DFT results

formula  space group  functional  reflectance (450 nm) [%]  reflectance (550 nm) [%]  reflectance (633 nm) [%]  reflectance (650 nm) [%]
CoNi2As4  #12  r2SCAN meta-GGA  52  55  56  57
AgSeS  #10  r2SCAN meta-GGA  15  11  22  29